Computed values

Pb₄Cd₂S₃Se₃ (space group C2/m)
functional: DFT-PBEsol
remark: doubtful: the gap is so narrow that the bands may be inverted
harmonic average of the effective mass of holes over crystal directions: 0.214 m₀